B12SiC [R3m] / DFT-r2SCAN (remark: doubtful: the cell and its end members may not have kept one structure) / excess enthalpy over a mechanical mixture of R-3m B6C and R-3m B6Si 0.379 meV per atom